Relaxed structures from a DFT study of interstitial H near the interface of Al2O3 on 4H-SiC(0001)

They can include metastable forms and reference structures, such as a clean host or a free molecule. Learned potentials proposed many of the starting structures, and made any amorphous part.

A periodic cell (Al100C150H9O162Si150, charge -1), relaxed in HSE06:
571
Lattice="10.6706 11.0892 0 -11.5242 11.0892 0 0.2194 0.2714 24.2736" pbc="T T T"
C -3.359 11.883 0.12
C 7.74 11.866 0.118
C 3.856 15.519 0.145
C -0.777 3.077 0.246
C -3.789 3.725 0.247
C 4.259 4.437 0.193
C -4.608 6.674 0.249
C 0.444 8.202 0.165
C -5.508 9.634 0.189
C 5.575 9.593 0.237
C 2.599 10.338 0.199
C -1.207 14.185 0.245
C -4.227 14.821 0.239
C -5.056 17.735 0.206
C -0.002 19.301 0.206
C 0.05 0.089 0.299
C -7.674 7.526 0.282
C 3.457 7.5 0.306
C -2.418 8.91 0.261
C -8.518 10.486 0.286
C -0.355 11.219 0.308
C -6.365 12.604 0.331
C 4.75 12.579 0.272
C 1.819 13.386 0.251
C -2.865 19.995 0.274
C 2.191 2.34 0.403
C 1.274 5.242 0.382
C -1.647 5.97 0.428
C 0.857 16.324 0.386
C -2.07 17.065 0.44
Si -2.501 2.503 0.799
Si -6.36 6.187 0.754
Si 4.737 6.183 0.79
Si -4.2 8.406 0.812
Si 6.88 8.388 0.811
Si -2.087 10.684 0.839
Si 6.05 11.327 0.796
Si -5.046 11.356 0.815
Si 3.055 12.043 0.839
Si -2.925 13.605 0.803
Si 5.165 14.333 0.828
Si 0.442 1.836 0.912
Si -3.376 5.44 0.908
Si 1.713 7.015 0.858
Si -7.178 9.214 0.907
Si -10.232 9.896 0.892
Si 0.913 9.894 0.854
Si 8.988 10.674 0.858
Si 0.033 12.951 0.894
Si -5.936 14.355 0.856
Si 2.215 15.118 0.937
Si -3.805 16.535 0.901
Si 1.27 18.107 0.873
Si 2.618 4.058 1.024
Si -1.179 7.695 0.969
Si 3.899 9.199 0.958
Si -8.046 12.165 0.998
Si -1.619 18.789 0.993
Si -0.403 4.737 1.067
Si -0.821 15.835 1.081
C -2.501 2.511 2.734
C -6.367 6.221 2.697
C 4.736 6.216 2.727
C -4.193 8.442 2.726
C 6.904 8.423 2.732
C -2.075 10.671 2.745
C -5.06 11.388 2.732
C 6.036 11.38 2.723
C 3.036 12.125 2.744
C -2.929 13.608 2.733
C 5.165 14.346 2.738
C 0.482 1.8 2.8
C -3.371 5.466 2.793
C 1.75 6.97 2.773
C -1.214 7.702 2.832
C -7.21 9.208 2.782
C 3.894 9.188 2.824
C -10.187 9.923 2.784
C 0.897 9.917 2.764
C 9.018 10.665 2.761
C -8.06 12.15 2.841
C 0.074 12.909 2.78
C -5.932 14.357 2.762
C 2.186 15.098 2.803
C -3.799 16.557 2.793
C 1.319 18.058 2.778
C 2.608 4.028 2.866
C -0.386 4.739 2.897
C -0.813 15.834 2.905
C -1.647 18.793 2.851
Si -1.238 1.296 3.404
Si -2.109 4.228 3.434
Si -5.089 4.986 3.375
Si 3.043 5.763 3.424
Si -2.937 7.2 3.401
Si -5.915 7.945 3.354
Si 5.184 7.941 3.379
Si -8.912 8.689 3.413
Si 2.18 8.694 3.415
Si -0.801 9.439 3.407
Si -3.78 10.166 3.376
Si 7.308 10.155 3.375
Si -6.757 10.912 3.418
Si 4.331 10.908 3.397
Si -9.775 11.644 3.428
Si 1.335 11.639 3.387
Si -1.652 12.393 3.386
Si -4.637 13.117 3.37
Si 6.457 13.109 3.357
Si 3.472 13.85 3.388
Si -7.619 13.88 3.446
Si -2.535 15.322 3.437
Si -5.511 16.082 3.399
Si 2.616 16.835 3.392
Si -3.368 18.288 3.417
Si -1.231 20.527 3.421
Si 0.901 3.51 3.473
Si 0.06 6.48 3.458
Si 0.488 14.606 3.458
Si -0.37 17.57 3.467
C -1.233 1.298 5.303
C 0.907 3.509 5.346
C -2.094 4.243 5.321
C 3.04 5.745 5.319
C 0.057 6.473 5.337
C -2.94 7.208 5.296
C -5.923 7.946 5.266
C 5.177 7.944 5.287
C -8.911 8.685 5.306
C 2.181 8.686 5.311
C -0.805 9.438 5.3
C -3.788 10.165 5.277
C 7.305 10.159 5.28
C -6.773 10.907 5.303
C 4.32 10.911 5.292
C -9.768 11.642 5.314
C 1.331 11.643 5.287
C -1.655 12.391 5.289
C -4.646 13.12 5.278
C 6.451 13.118 5.269
C -7.627 13.869 5.328
C 3.467 13.859 5.289
C 0.484 14.602 5.333
C -2.523 15.334 5.324
C -5.507 16.085 5.299
C 5.588 16.082 5.277
C 2.613 16.825 5.292
C -0.372 17.562 5.341
C -3.368 18.296 5.311
C -1.229 20.526 5.309
Si 0.475 1.781 5.94
Si 2.616 4.016 5.945
Si -0.382 4.745 5.944
Si -3.375 5.484 5.917
Si 4.748 6.231 5.935
Si -1.233 7.712 5.924
Si -4.22 8.442 5.909
Si 6.875 8.441 5.925
Si -7.2 9.177 5.918
Si 3.896 9.182 5.918
Si 0.904 9.92 5.922
Si -2.086 10.665 5.913
Si 9.007 10.661 5.919
Si -5.066 11.395 5.912
Si 6.026 11.394 5.904
Si -8.058 12.137 5.928
Si 3.037 12.137 5.91
Si 0.054 12.871 5.923
Si -2.947 13.611 5.926
Si 8.146 13.61 5.925
Si -5.914 14.361 5.926
Si 5.177 14.355 5.901
Si 2.194 15.097 5.924
Si -0.808 15.831 5.944
Si -3.799 16.574 5.933
Si 4.319 17.316 5.911
Si 1.336 18.05 5.94
Si -1.661 18.798 5.933
Si 0.479 21.004 5.932
Si 1.761 6.968 5.951
C 0.481 1.78 7.821
C 2.614 4.011 7.831
C -0.38 4.745 7.827
C -3.365 5.492 7.802
C 4.746 6.231 7.825
C 1.76 6.958 7.837
C -1.233 7.713 7.804
C -4.226 8.443 7.798
C 6.869 8.445 7.815
C -7.207 9.178 7.812
C 3.89 9.185 7.818
C 0.906 9.913 7.809
C -2.091 10.666 7.8
C 9.007 10.661 7.804
C -5.077 11.392 7.797
C 6.018 11.392 7.793
C -8.06 12.138 7.809
C 3.034 12.14 7.796
C 0.051 12.87 7.81
C -2.955 13.613 7.817
C 8.144 13.614 7.815
C -5.913 14.365 7.813
C 5.182 14.364 7.794
C 2.189 15.098 7.813
C -0.811 15.829 7.827
C -3.792 16.581 7.816
C 4.319 17.317 7.804
C 1.332 18.041 7.826
C -1.662 18.799 7.81
C 0.481 20.995 7.815
Si -0.812 3.011 8.429
Si -1.661 5.994 8.442
Si -4.642 6.717 8.443
Si -2.521 8.94 8.433
Si 8.575 8.936 8.441
Si -5.501 9.669 8.45
Si -8.487 10.415 8.445
Si 2.607 10.42 8.444
Si -0.375 11.14 8.43
Si -3.383 11.884 8.438
Si 7.713 11.882 8.429
Si -6.347 12.635 8.421
Si 4.746 12.637 8.409
Si -9.332 13.371 8.446
Si 1.761 13.372 8.431
Si -1.243 14.095 8.434
Si -7.198 15.593 8.447
Si 3.9 15.59 8.43
Si 3.037 18.543 8.447
Si -0.801 22.224 8.434
Si 1.326 5.234 8.468
Si 3.465 7.464 8.463
Si 0.473 8.188 8.451
Si 5.594 9.676 8.464
Si -4.213 14.872 8.465
Si 6.881 14.872 8.45
Si 0.898 16.316 8.456
Si -2.087 17.08 8.453
Si -5.068 17.808 8.461
Si 0.045 19.27 8.452
C -0.82 2.998 10.306
C -1.646 6.009 10.316
C -4.639 6.714 10.326
C 0.481 8.176 10.346
C -2.526 8.946 10.311
C 8.568 8.942 10.317
C -8.489 10.426 10.344
C 2.602 10.435 10.346
C -0.373 11.126 10.315
C -3.407 11.876 10.335
C 7.696 11.876 10.32
C -6.35 12.647 10.29
C 4.743 12.652 10.281
C 1.762 13.38 10.336
C -1.261 14.079 10.313
C -7.199 15.587 10.34
C 3.898 15.584 10.328
C -2.075 17.096 10.326
C -5.066 17.807 10.344
C 3.023 18.537 10.344
C 0.049 19.256 10.346
C -0.795 22.209 10.317
C 1.321 5.217 10.379
C 3.456 7.466 10.363
C -5.513 9.664 10.353
C 5.584 9.682 10.382
C -9.327 13.375 10.353
C -4.207 14.894 10.385
C 6.893 14.891 10.375
C 0.888 16.297 10.366
Si 0.474 1.767 10.89
Si 2.622 4.01 10.946
Si 4.758 6.233 10.948
Si -7.219 9.171 10.945
Si -2.099 10.662 10.908
Si 8.999 10.656 10.901
Si -8.037 12.153 10.943
Si 3.049 12.165 10.932
Si 0.043 12.86 10.896
Si -2.973 13.595 10.907
Si 8.142 13.595 10.872
Si -5.91 14.359 10.928
Si 5.187 14.361 10.918
Si 2.192 15.097 10.931
Si 4.332 17.317 10.933
Si -0.421 4.734 10.951
Si -3.322 5.557 11.027
Si 1.753 6.938 10.972
Si -1.241 7.732 10.954
Si -4.227 8.432 10.983
Si 6.869 8.436 11.002
Si 3.874 9.197 10.974
Si 0.904 9.895 10.954
Si -5.122 11.392 10.969
Si 5.981 11.417 10.97
Si -0.853 15.813 10.953
Si -3.749 16.646 11.046
Si 1.319 18.012 10.96
Si -1.676 18.818 10.969
Si 0.484 20.972 10.951
H 0.487 1.728 12.366
H 4.727 6.2 12.439
H 0.072 12.821 12.373
H 4.306 17.287 12.424
O -0.568 4.659 12.535
O -2.007 10.732 12.544
O 9.076 10.719 12.534
O 8.059 13.488 12.53
O -0.995 15.718 12.534
O 2.771 4.018 12.625
O 1.845 6.901 12.634
O -1.343 7.9 12.608
O -4.192 8.312 12.581
O 6.898 8.311 12.598
O -7.323 9.26 12.591
O 3.751 9.328 12.623
O 0.892 9.704 12.602
O -5.338 11.457 12.602
O 5.784 11.569 12.615
O -7.898 12.229 12.614
O 3.171 12.27 12.598
O -3.089 13.514 12.571
O -5.933 14.267 12.598
O 5.173 14.262 12.597
O 2.342 15.103 12.611
O 1.397 17.956 12.622
O -1.794 18.992 12.621
O 0.483 20.77 12.592
O -3.139 5.748 12.652
O -3.561 16.83 12.67
Al -3.007 7.424 13.532
Al -6.836 10.822 13.47
Al -7.535 13.962 13.549
Al 3.572 13.969 13.53
Al 4.254 10.951 13.552
Al 6.504 13.326 13.627
Al -3.451 18.526 13.578
Al -1.726 4.049 13.699
Al 2.084 8.533 13.662
Al -0.942 9.422 13.695
Al 9.158 12.112 13.736
Al -4.64 13.405 13.741
Al -2.187 15.142 13.693
Al 1.57 19.561 13.665
Al -1.388 20.501 13.707
Al -1.981 12.102 13.785
Al 2.566 5.428 13.93
Al 2.106 16.481 13.924
O -0.75 2.591 14.163
O -1.224 13.669 14.193
O 10.495 11.1 14.391
O -3.377 3.698 14.503
O -0.68 11.075 14.484
O -2.396 8.846 14.609
O -8.374 10.115 14.577
O 2.751 10.157 14.635
O -3.592 12.076 14.614
O 7.555 12.084 14.57
O 4.551 12.864 14.6
O -6.426 12.973 14.605
O -3.822 14.842 14.576
O -2.852 19.985 14.642
O 3.91 4.359 14.73
O 2.904 7.091 14.718
O 3.457 15.42 14.723
O 2.452 18.145 14.711
O 0.538 8.864 14.803
Al -9.986 11.029 14.832
O -9.457 12.748 14.83
O 0.032 19.824 14.758
O 1.251 4.544 14.928
Al 1.046 10.951 14.906
Al 0.749 2.779 15.046
O 1.51 12.68 14.954
O 0.811 15.622 14.951
O -1.39 5.173 15.13
O -5.925 10.379 15.107
O 5.233 10.381 15.089
Al 0.252 13.865 15.111
O -1.793 16.26 15.087
O -3.515 6.788 15.219
O -3.94 17.91 15.256
Al -3.305 5.072 15.64
Al -3.648 16.22 15.728
Al -4.426 11.122 15.797
Al 6.687 11.199 15.774
Al 0.133 5.487 15.946
Al -7.264 9.581 16.045
Al 3.911 9.587 16.043
Al -0.305 16.59 15.954
Al -2.946 8.289 16.205
Al -6.833 12.449 16.221
Al 4.303 12.533 16.314
Al -3.446 19.49 16.267
Al -7.123 15.463 16.422
Al 3.961 15.48 16.409
Al 2.876 7.163 16.486
Al 2.409 18.249 16.466
O -0.019 2.336 16.639
O 1.01 6.873 16.568
Al 0.445 8.607 16.639
O -10.49 10.643 16.577
O 5.746 15.487 16.553
O 0.545 17.979 16.614
Al -0.076 19.706 16.594
O 0.598 10.646 16.73
O -0.546 13.528 16.736
O -5.348 15.411 16.728
O 4.542 7.99 16.783
O -8.788 8.863 16.809
O 5.997 12.561 16.79
O -6.576 7.98 16.865
O 2.34 8.901 16.9
O -3.69 9.932 16.893
O 7.37 10.07 16.922
O -5.188 12.408 16.856
O -7.622 11.086 16.987
O 3.603 11.086 17.031
O -1.355 8.358 17.059
O -7.5 13.833 17.142
O 3.21 5.503 17.25
O 3.597 13.901 17.214
O 2.789 16.634 17.249
O -1.845 19.565 17.154
O -2.532 4.721 17.325
O -2.761 16.235 17.33
Al 6.633 14.137 17.506
Al 0.281 0.873 17.555
O 0.239 4.709 17.59
Al -0.034 12.099 17.586
Al -4.756 13.967 17.643
O -0.16 15.867 17.62
Al -1.045 3.438 17.694
Al -1.622 14.785 17.718
O -3.85 7.333 17.759
O 7.172 7.544 17.783
Al -9.152 10.402 17.827
Al 2.082 10.529 17.812
O 8.219 13.437 17.909
O -3.057 13.681 17.861
Al -5.521 7.679 18.275
O 1.573 12.245 18.338
Al 1.81 5.136 18.38
Al -2.817 6.062 18.438
Al 5.39 7.803 18.363
O -9.656 12.118 18.372
Al 1.373 16.376 18.381
Al -2.989 17.65 18.393
O 9.767 11.162 18.596
Al -8.278 13.173 18.587
O 0.166 20.179 18.616
O 0.542 8.751 18.669
Al -3.87 10.163 18.694
Al 7.058 10.309 18.696
Al -1.177 8.445 18.837
Al 2.875 13.354 18.751
O 5.474 9.594 18.929
O -1.104 11.571 18.899
O -5.467 9.381 18.974
Al -1.636 20.213 18.98
O 5.889 14.479 19.081
O 2.307 3.52 19.161
O 1.798 14.755 19.199
O -0.503 2.627 19.265
O -1.426 6.76 19.276
O -8.323 9.971 19.287
Al -2.508 12.726 19.341
O 2.554 10.067 19.444
O -4.043 11.773 19.369
Al 8.748 12.471 19.383
O -1.267 14.14 19.353
O -5.323 14.473 19.366
O -1.76 18.389 19.431
O 5.467 6.26 19.471
O -6.933 12.275 19.512
O -5.851 6.368 19.594
O 3.7 7.877 19.59
O -2.619 9.259 19.569
O 8.181 9.371 19.635
O 6.962 11.908 19.558
O 1.627 6.338 19.671
Al 1.947 8.262 19.724
Al -6.722 10.443 19.685
O 4.144 12.309 19.665
O 1.246 17.622 19.68
O -3.331 16.581 19.792
Al 1.37 19.558 19.841
O -3.269 5.317 19.928
Al 4.223 10.453 19.85
Al 0.304 14.239 20.047
Al -4.96 16.112 19.965
Al 0.965 2.868 20.148
Al 5.69 15.913 20.189
Al 5.639 13.194 20.285
O -7.715 8.201 20.649
Al -5.805 13.243 20.569
Al -0.649 11.378 20.685
Al 4.393 6.863 20.818
H 2.076 10.826 20.758
Al -1.82 6.115 20.936
O 0.551 12.724 20.864
Al -2.106 17.415 20.931
O -10.053 12.472 21.047
O -1.335 20.764 21.015
Al -6.697 6.953 21.119
O -0.682 9.652 21.117
O -2.103 12.262 21.139
O 4.507 14.601 21.084
O 0.683 4.19 21.237
O 9.152 12.174 21.207
O 0.167 15.472 21.227
Al 1.423 5.915 21.434
Al -2.467 9.17 21.449
Al 8.455 9.193 21.43
O -6.56 10.373 21.458
Al 10.699 11.339 21.514
Al 1.054 17.023 21.472
O 0.946 20.263 21.522
O 3.369 5.577 21.599
O -2.824 7.406 21.648
O 1.732 8.414 21.552
O 4.356 10.133 21.581
O -7.24 13.734 21.613
O -0.239 6.779 21.682
O 5.664 7.766 21.73
O 2.043 10.988 21.731
O 2.897 16.723 21.703
O -3.285 18.493 21.73
O -4.438 13.385 21.812
O 6.788 13.414 21.774
O -5.073 16.152 21.79
O -0.53 18.014 21.751
O -5.372 7.906 21.881
O -3.798 10.305 21.925
O -1.87 4.617 22.046
O -4.632 5.228 21.995
O 7.143 10.291 22.001
Al -8.066 9.391 22.062
O -2.331 15.81 22.074
Al -8.651 12.575 22.184
Al 0.062 8.448 22.428
Al -3.323 12.001 22.377
Al 7.76 11.973 22.368
Al 1.367 12.432 22.401
Al -5.328 9.602 22.494
Al 3.616 15.261 22.492
Al -4.699 17.822 22.527
Al -0.465 19.69 22.512
Al -3.479 3.94 22.564
Al 3.845 4.168 22.632
Al -4.192 6.84 22.596
Al 5.618 9.42 22.563
Al 2.85 9.618 22.581
Al -3.887 15.011 22.556
Al -0.258 4.223 22.764
Al -0.738 15.404 22.784
O 2.293 13.83 23.005
O -8.332 11.012 23.062
O -2.198 20.27 23.149
O 2.539 2.87 23.224
O 1.198 5.325 23.24
O -7.564 8.121 23.157
O 3.732 8.176 23.195
O -1.735 9.116 23.151
O -11.089 11.471 23.159
O -0.04 11.77 23.165
O 0.749 16.406 23.264
H 4.957 12.837 23.448
H -6.183 12.874 23.512
H -1.367 6.284 23.613
H -1.805 17.407 23.627
